NiLaO6At (P312, #149), neutral hydrogen interstitial, supercell size: 27 atoms by AM05+U -> net spin moment of the cell 0.989 μB